DFT results

| crystal | symmetry | system | method | remark | result |
|---|---|---|---|---|---|
| HfO2 + 3.12 at.% Ba (cation basis), orthorhombic Pbca, antipolar, with 1.56% of O sites empty to balance the dopant charge | - | epitaxial constraint: polar phase (111), biaxial strain -3%, orientation of lowest energy for this phase, 1 SQS, Hf31BaO63 | r2SCAN+rVV10 | - | effective coordination number of Ba 7.1; mean bond length of Ba 2.600 Å; effective coordination number of Hf 6.7; mean bond length of Hf 2.110 Å; effective coordination number of O 3.3; mean bond length of O 2.110 Å |
| amorphous InGaZnO4 (cooled at 270 K/ps) | - | Ga atom (neighbours O at 1.81, 1.82, 1.84 and 1.93 Å; nearest metal Ga at 2.90 Å; 2.45 Å from the defect) at interstitial H (charge +1; as a hydroxyl; nearest metals Ga at 2.5 Å, Zn at 2.5 Å, Ga at 2.7 Å, Ga at 3.4 Å and In at 3.4 Å) | DFT (r2SCAN) | such values missed their lab check; a learned potential made the glass | quadrupole coupling C_Q of ⁷¹Ga 25.4 MHz; field-gradient asymmetry η 0.56 |
| aqueous Si–N bond cleavage by HF2⁻ at a SiF-NH corner site of the Si4(NH)6 cage model of silicon nitride (other corners H-terminated) | - | 3 extra explicit H2O, [etchant] = 1 M, associative alternative to the lowest pathway found | LC-ωPBE-D3(BJ)/SMD//B3LYP-D4 | this method missed its lab check; ωB97M-V's Si-N barriers are far below those from measured etch rates | Gibbs energy barrier at 25 °C (largest rise from the reactants or any minimum reached first) 59.5 kJ/mol |
| bare Mo(110) surface relative to amorphous SiO2 with 4.1 OH nm⁻² | - | initial uptake of MoOCl4 after the inhibitor 3-hexyne (100 Pa; a full layer wherever it stays), under 10 Pa of precursor | transition-state theory on r2SCAN+rVV10 (no better than guessing on published processes) | this method missed its lab check on sticking probabilities; first steps on ideal surfaces, not a film's selectivity; one patch of a glass that a learned potential made; the slab has a lower form; this approach missed its lab check on selectivity; uptake on Mo(110) is rough | log10 of the uptake rate on Mo(110) over that on SiO2 (250 °C) 1.2; log10 of the uptake rate on Mo(110) over that on SiO2 (400 °C) 1.7 |
| monoclinic ZrO2 | - | magnesium-hydrogen pair (Mg_Zr–H_i), charge -1, atom: O with 1 H at 0.99 Å, 2 Zr at 2.16 to 2.26 Å, 1 Mg at 2.24 Å and 1 O at 2.62 Å, 1.0 Å from the defect | HSE06 ΔSCF on r2SCAN geometries | such values missed their lab check | core-level O 1s binding-energy shift (relative to the same site in the perfect crystal) 1.34 eV; core-level O 1s binding-energy shift (relative to the mean over O's sites in the perfect crystal) 1.09 eV |
| substrate-free Hf0.5Zr0.5O2 film with a thickness of 8 cation layers, cut parallel to the (101) plane of the polar Pca21 crystal | - | polar axis along c, alternating Hf and Zr planes, 1 H2O adsorbed per 37 Å² surface cell on each side | PBEsol on r2SCAN+rVV10 geometries | not checked against measurements; it may have no barrier to the lower form; sensitive to the arrangement of H; only metastable | vacuum level at the polarization's positive face minus that at its negative face -1.71 eV |
| CH3O_ads → CH3_ads + O_ads on silicon-terminated CoSi2(111) | - | - | r2SCAN+rVV10//rev-vdW-DF2 | the same calculation in rev-vdW-DF2 missed its lab check | activation barrier from the adsorbed reactant 1.97 eV |
| SiHN(C(CH3)(NCH3))(CH3)* → SiN(C(CH3)(NCH3))(CH3)* + H* on the Ru(0001) surface | - | - | harmonic transition-state theory on optB88-vdW//rev-vdW-DF2 | the same calculation in rev-vdW-DF2 missed its lab check on barriers | log10 of the forward rate constant in s⁻¹ (200 °C) 10.8; log10 of the forward rate constant in s⁻¹ (300 °C) 11.2; log10 of the forward rate constant in s⁻¹ (400 °C) 11.5; log10 of the backward rate constant in s⁻¹ (300 °C, per site at unit coverages) 10.2 |
| interstitial O in amorphous In-Ga-O with an In/Ga atomic ratio of 3/1 | - | at a site where it rests at charge 0 as a peroxide ion, with O bonded to In at 2.16 Å, In at 2.25 Å, In at 2.45 Å, and O bonded to Ga at 2.01 Å, In at 2.10 Å | DD-PBE0 | a learned potential made the glass; not checked against measurements, and a related check on crystals missed; a single hole may be bound too weakly; one site in one model; a lower form of another sort isn't counted | effective correlation energy U -1.50 eV |
| a single Ir adatom on Ti(0001) under 3% of biaxial tension | - | - | DFT (PBEsol) | - | distance to the nearest Ti atom (at its lowest site) 2.37 Å; height above the clean surface's outermost atom (at its lowest site) 1.61 Å; magnitude of its Hirshfeld spin moment (at its lowest site) 0.00 μB |
| clean tungsten (110) surface | - | reaction Ta(NMe2)5 → Ta(NMe2)4* + NMe2* (Ta(NMe2)5 = pentakis(dimethylamido)tantalum) at a full inhibitor layer of aniline (bound by aniline → C6H6N* + ½ H2; 2.0 per nm²), 1.48 nm² slab cell, gas phase at 10 Pa | transition-state theory on optB88-vdW//r2SCAN+rVV10 | not checked against measurements; with estimated vibrations | log10 of the rate constant of the reaction from the adsorbed state in s⁻¹ (250 °C) -6.4 |
| hexagonal SiC | #186 | B on Si's site at the double Shockley stacking fault (6,2) on (0001), polytype 4H, Zhdanov numbers along the outward normal of the Si face, net charge -1 | PBEsol on rescaled r2SCAN geometries (VASP) | not checked against measurements; uncertain by about 0.01 eV from the potential step across the fault | segregation energy (on the site nearest the fault plane, negative if bound, from the bulk's hexagonal site, from the side of the polar fault on which the guest's energy is lower) 0.182 eV; segregation energy (on the lowest site near the fault, negative if bound, from the bulk's hexagonal site, from the side of the polar fault on which the guest's energy is lower) 0.057 eV |
| monoclinic P21/c Hf0.5Zr0.5O2 co-doped with Sc (3.12%) and P (3.12%) on the cation sublattice | - | fully relaxed, single Hf15Zr15ScPO64 SQS | r2SCAN+rVV10 | - | mean Born effective charge of Sc 3.98 e; mean Born effective charge of Hf 5.21 e; mean Born effective charge of Zr 5.22 e; mean Born effective charge of P 4.14 e; mean Born effective charge of O -2.57 e |
| cubic Ta | #229 | C_i migration | RPBE on rescaled r2SCAN geometries | the same calculation in r2SCAN missed its lab check on diffusivities | migration barrier for diffusion in three dimensions (without zero-point energy) 1.48 eV; migration barrier for diffusion in three dimensions (with zero-point energy from r2SCAN) 1.45 eV |
| atomically smooth, adsorbate-free Al-terminated RuAl(100) with the CsCl structure | - | surface unit cell of area 142 Å² | r2SCAN + Boltzmann transport | this method missed its lab check on pure metals | diffuseness 1 - p of electron scattering (share of drift momentum lost, 0 if specular) 0.014; added resistivity times thickness per surface of a thick film 0.11 μΩ cm nm; diffuseness 1 - p of electron scattering (share of drift momentum lost, 0 if specular) (before relaxation) 0.057; added resistivity times thickness per surface of a thick film (if it were fully diffuse) 8.33 μΩ cm nm |
| cleavage of the CClI–H bond in gas-phase CHClI | - | - | B2GP-PLYP-D3(BJ)//ωB97X-D3(BJ) | not checked against measurements | bond dissociation energy at 0 K 3.79 eV |